| Crystal | Space group | Case | Method | Remark | Result | expt. |
|---|---|---|---|---|---|---|
| hexagonal SZn (10-10) surface | - | 13.1 Å film | HSE06@PBE | - | VBM depth below vacuum 6.78 eV | SZn (phase not stated): ionisation energy = 7.5 eV |
| Ba2MoWO8 | I-4 | - | PBE0@PBE | - | computed VBM–CBM gap 6.72 eV | - |
| CGe3 (11-20) surface | P3m1, #156 | 3.6 Å film | PBE | - | mean nearest-neighbour distance 2.029 angstrom; vertical distance between the film's topmost and bottommost nuclei 2.985 angstrom; separation of the closest pair of atoms 1.882 angstrom | - |
| LuOs2Si2 (100) surface | I4/mmm, #139 | 4.1 Å film | r2SCAN | - | mean density of states in a window of roughly ±0.2 eV centred on EF 0.906 states/eV per atom | - |
| Nb2W2S5Se3 | P3m1 | - | PBE+D3(BJ) | - | lattice constant a 3.269 angstrom; length of lattice vector c 24.58 angstrom | - |
| rhombohedral Bi2Se3 | - | free-standing 2D crystal, 1 layer | LDA | - | electron affinity 5.08 eV | - |
| Ba2HfO9SrTi2 | P3m1, #156 | neutral native Sr interstitial, 30-atom cell | PBE | doubtful | net magnetic moment of the simulation cell (spin only) 0.115 Bohr magnetons; max. atomic spin moment ms 0.086 Bohr magnetons | - |
| SrF2 | - | (111) film, about 10 Å thick | HSE06 | - | computed VBM–CBM gap 8.25 eV | - |
| In2N7Sc5 | C2/m, #12 | - | BLYP | doubtful: it includes the strain energy of another functional's geometry | formation energy from the elements -1.19 eV/atom | - |
| MgGeAs2 | I-42d | - | PBE | - | V/N 25.5 Å3/atom | - |
| Sn2GeSSe5 | - | Sb substituting for Sn (next to 2 S and 4 Se) in a sheet, 1 in 6 | r2SCAN | doubtful | computed largest energy gap near the Fermi level 0.491 eV | - |
| HfSeTe | P3m1, #156 | - | PBE+D3(BJ) | - | lattice constant a 3.793 angstrom; length of lattice vector c 6.376 angstrom | - |
| HfZr3 (0001) surface | P63/mmc, #194 | 5.1 Å film | revPBE | - | computed VBM–CBM gap 0.00 eV | - |
| Mg2SSe | P3m1, #156 | Br replacing Se (site 1 of 2), 1 in 8 | PBE | - | lattice constant a 4.155 angstrom; length of lattice vector c 13.59 angstrom; average distance from the dopant site to its 4 nearest neighbors 2.777 angstrom; ΔV/V (per-atom volumes) 1.886 % | - |
| CuAu-ordered AlGaN2 | - | Si replacing N, 1 in 16 | PET-OMat-S (machine-learned potential) | - | energy of substitution 6.36 eV | - |
| S2Ti | - | Al replacing Ti in a sheet, 25% Al | SCAN | - | WF 6.82 eV | - |
| HfO4Zr | P-421m, #113 | - | r2SCAN | - | computed VBM–CBM gap 4.34 eV | - |
| CuIr | P4/mmm | - | PBEsol | - | c-axis resistivity–mean free path product 5.387 10⁻¹⁶ Ω m²; ΔE_mix vs. Fm-3m Ir and Fm-3m Cu 283.3 meV/atom | - |
| CoSiTi | P-62m, #189 | - | PBE | - | lattice constant a 6.022 angstrom; length of lattice vector c 3.713 angstrom | - |
| Pb2SSe | R-3m | (11-20) surface, 8.6 Å film | PBEsol | - | VBM depth below vacuum 4.81 eV | - |
| W3MoSe8 | Pmm2 | Br substituting for Se (site 4 of 4), 6.25% Br | HSE06 | - | computed largest energy gap near the Fermi level 0.466 eV; computed HOMO-LUMO gap 0.000 eV; net magnetic moment of the simulation cell (spin only) 1 Bohr magnetons; max. atomic spin moment ms 0.676 Bohr magnetons | - |
| B4Mo | Immm, #71 | - | PBE | - | lattice constant a 2.962 angstrom; b lattice parameter 4.978 angstrom; length of lattice vector c 5.774 angstrom; ρ 5.429 g/cm^3; mean nearest-neighbour distance 1.864 angstrom; separation of the closest pair of atoms 1.778 angstrom | B4Mo (hexagonal): density = 6.18 g/cm³ (theoretical density from lattice) |
| HfSSe3Ta | Cm, #8 | - | PBE+D3(BJ) | - | mean density of states in a window of roughly ±0.4 eV centred on EF 0.350 states/eV per atom | - |
| InGa2AlP4 | Cm | (010) surface, 3.9 Å film | PET-OMat-S (machine-learned potential) | - | γ_surf 0.53 J m-2 | - |